Ta3Se5S, 2D sheet
functional: SevenNet-l3i5 (machine-learned potential)
remark: doubtful: the cell and its end members may not have kept one structure
enthalpy of mixing from the two-dimensional end members TaS2 and TaSe2 of the same structure type: -1.933 meV atom⁻¹